Calculated properties

Rb2SeCl4IBr in I4mm, #107 / r²SCAN (remark: doubtful: the cell and its end members may not have kept one structure) / E_mix (ref. Rb2SeCl4Br2 and Rb2SeCl4I2, both I4/mmm) 4.611 meV per atom